harmonic transition-state theory on rev-vdW-DF2 predicts that the reaction RhF6* → RhF5* + F* on Si-terminated MnP-type RhSi(011) (axes b < a < c) precovered with 10.1 F per nm² (slab area 1.58 × 10⁻¹⁴ cm² per cell) (remark: this method missed its lab check on clean surfaces' barriers; the surface itself rearranges; it may split as it lands; the layer has a lower arrangement that the search missed; the saddle has no imaginary mode on a rigid slab; a structure isn't fully relaxed; the layer rearranges into a higher form than its reference, and a lower one may exist; may include a further rebuilding of the surface; may be too fast, as any rise to the separated fragments isn't counted) has a log₁₀ of the forward rate constant kf (s⁻¹) at 200 °C of 9.8, a log₁₀ of the forward rate constant kf (s⁻¹) at 300 °C of 10.4 and a log₁₀ of the forward rate constant kf (s⁻¹) at 400 °C of 10.9.

PBEsol on HSE06 geometries gives a Hf(Y)-Ge(Y) pair in cubic Y2O3 [Ia-3, cubic] (charge -1, spin 1/2, on the Y site with 6 O at a mean 2.28 Å and the Y site with 6 O at a mean 2.28 Å, about C1 symmetry, nucleus: O with 3 Y at 2.14 to 2.21 Å, 3.39 Å from the atom with the most spin) an isotropic part of the ¹⁷O hyperfine tensor of -10.5 MHz, an anisotropic ¹⁷O hyperfine coupling constant b (A∥ = a + 2b) of -1.80 MHz and a net unpaired spin inside the atomic Voronoi polyhedron of 0.025 electrons.

DD-PBE0 on HSE06 geometries gives a Zr(Si)-S(O) pair in low quartz (SiO2) (charge -1, spin 1/2, about C1 symmetry, nucleus: S with 1 Si at 2.02 Å and 1 Zr at 2.47 Å, part of the defect, 2.47 Å from the atom with the most spin) (remark: the isotropic part lacks core polarization) a ³³S Fermi contact hyperfine coupling of -5.29 MHz and a uniaxial hyperfine constant (A∥ − a)/2 of sulfur-33 of 4.66 MHz.

r2SCAN+rVV10 gives the band of the symmetric Rh-C stretch of CH3 bonded to three Rh (one mode per cell) at the reacting site after the step InMe3 → InMe2* + Me* on bare (111)-oriented Rh (computational cell 1.0 nm² in area) (remark: such values missed their lab check in r2SCAN+rVV10; the product may have lower forms) a harmonic vibrational frequency of 359 cm^-1 and a vibrational wavenumber in the harmonic approximation with hydrogen exchanged for deuterium of 333 cm^-1.

BEEF-vdW on rescaled rev-vdW-DF2 geometries predicts that a single Ru_Si defect in the first atomic layer of Ni/Si-terminated NiSi(010) (cell edges b₀ < a₀ < c₀, Ru sits off the site in the optimized structure) (remark: the same calculation in rev-vdW-DF2 missed its lab check on pure metals; a host atom moved far off its site) has an E_sub (Ru replacing Si, solid Ru and Si as references) of 1.45 eV and a segregation energy E_seg with respect to the same type of site at a depth of 5.0 Å (negative if this site is favoured) of -1.06 eV.

LDA predicts that vacancy-compensated, anion-doped Pca2₁ ZrO2 with N on 3.12% of anion sites and 1.56% of O sites empty ((001) film, 0% biaxial strain, Zr32O61N2 supercell, uniform switching with polar and spacer layers exchanging roles) (remark: the same calculation in r2SCAN+rVV10 missed its lab check; real films switch at far lower fields) has an Ec,int from the path's maximum slope, forward direction of 8.6 MV/cm and a backward intrinsic coercive field (maximum-slope estimate from the switching path) of 5.0 MV/cm.

optB86b-vdW on r2SCAN geometries predicts that a Ga(W) center in WSi2 [I4/mmm, tetragonal] (Δμi ≤ 0 and vacancy E_f ≥ 0 as the only bounds on the rich limits, no limits from other compounds) (remark: not checked against measurements; may not be converged with the cell's size) has a solution energy of Ga under W-rich conditions, relative to bulk Ga of 4.23 eV and a solution energy of Ga under Si-rich conditions, relative to bulk Ga of 3.30 eV.

r2SCAN+rVV10 predicts that the band of the Si-O stretch of OH bonded to Si (mixed with the bend of OH bonded to two Zn; one mode per cell) at the reacting site after the step O-SiH2(NEt2)* + H2O → O-SiH2(OH)* + HNEt2 (earlier: SiH2(NEt2)2 binds at O-H and loses NEt2 as HNEt2) on amorphous InGaZnO4 with 6.9 OH per nm² (1.2 nm² cell) (remark: one small patch, and a learned potential made the glass; the product may have lower forms) has an average interatomic distance in the bonds that stretch of 1.629 Å, a bond-projected interatomic force constant in Cartesian coordinates of 26.7 eV/Å² and a relative contribution of the named vibration to the band of 36 %.

RPBE-D3//r2SCAN+rVV10 gives trisilylamine adsorbed on hydroxylated hexagonal La2O3(0001), with 10.0 OH per nm² (non-dissociative adsorption, θ = 0.83 nm⁻²) (remark: not checked against measurements; one of several forms of this termination; the surface is metastable, as it has a lower form; a bond of the surface opens) a binding energy to the surface (negative if bound) of -0.88 eV.

r2SCAN gives Co [P63/mmc, hexagonal] (uniaxial strain εzz, z ⊥ (0001), εxx = εyy = εxy = 0) (remark: past the first instability in PBEsol) a tensile Cauchy stress σ at a strain of 30% of 37.1 GPa, a tensile Cauchy stress σ at a strain of 33% of 36.9 GPa and a tensile Cauchy stress σ at a strain of 36% of 36.3 GPa.

r2SCAN ΔSCF on r2SCAN+rVV10 geometries gives a surface Zn atom (bonded to O and 2 F, and to O of the adsorbate; 0.9 Å below the adsorbate-free surface's top heavy atom) beside intact adsorbed EtOH on fluorinated wurtzite ZnO(10-10), with 11.9 F per nm² (coverage 0.75 per nm²) (remark: its lab check passed, but had no case like this; the surface is metastable, as it has a lower form) a Zn 2p3/2 binding energy shift relative to the substrate peak of -0.05 eV, a Zn 2p3/2 initial-state shift vs. the substrate line of -0.76 eV and a final-state (screening) contribution to the Zn 2p3/2 binding energy shift from the substrate line of 0.71 eV.

r2SCAN gives amorphous TiN with one Ti atom replaced by Ga (sample mean, one value per site) (remark: a learned potential made the glass) a Bader effective charge of Ga, positive for electron loss of 1.31 e, a V_Bader(Ga) of 10.7 Å3, a m_Ga of 0 Bohr magnetons and a separation of the gallium atom from its closest neighbor of 1.98 Å.

r2SCAN+rVV10//rev-vdW-DF2 predicts that a SiH2I adsorbate on Si-terminated TaSi2(10-12) bearing 9.2 Cl atoms nm⁻² (slab area 1.53 × 10⁻¹⁴ cm² per cell) (remark: the same calculation in rev-vdW-DF2 missed its lab check on clean surfaces; the surface itself rearranges; the layer rearranges into a higher form than its reference, and a lower one may exist; the layer has a lower arrangement that the search missed; may include a further rebuilding of the surface; the layer is metastable) has a ΔEf (vs. SiH4(g), HI(g), H2(g)) of -0.21 eV and a change in adsorption energy relative to the clean surface (positive = weaker binding) of 1.66 eV.

r2SCAN gives an O atom (bonded to 2 In and 2 Zn; 3.29 Å from the defect) at an O vacancy holding one H (charge -1; as H on metal; the missing O was bonded to 3 In and 1 Ga; nearest metals In at 2.0 Å, Ga at 2.1 Å, In at 2.2 Å, In at 2.2 Å and Zn at 3.3 Å) in amorphous 3:1:2 indium-gallium-zinc oxide (remark: not checked against measurements; a learned potential made the glass; it may ionize in a larger cell; metals trap two of the electrons, and in HSE06 such forms are almost never as stable as charge +1; without the cell's charged background, about 0.2 eV higher per unit of positive charge; with the core hole its sign may differ) an initial-state O 1s core-level shift (CLS) from the mean O binding energy in the defect-free film of 0.18 eV and an initial-state O 1s core-level binding energy shift relative to the same atom in the defect-free structure of -0.34 eV.

r2SCAN+rVV10//rev-vdW-DF2 predicts that the HCOOH* → HCOO* + H* step on ruthenium(10-15) carrying 2.4 preadsorbed N,N'-dimethylacetamidinate (Me-amd) ligands per nm² (1.69 nm² cell, Me-amd: N,N'-dimethylacetamidinate) (remark: the same calculation in rev-vdW-DF2 missed its lab check on clean surfaces' barriers; the clean surface's cell may differ in width) has a ΔETS relative to the clean surface (gas-phase reference for both) of 0.30 eV.

r2SCAN gives a V(O)-B(Mg) pair in rock-salt MgO (charge +2, Cs symmetry, local vibrational mode: the 4th highest of 4) (remark: its lab check passed, but had no case like this) a change in harmonic wavenumber when the defect's boron-11 atom is replaced by boron-10 of 21.1 cm^-1.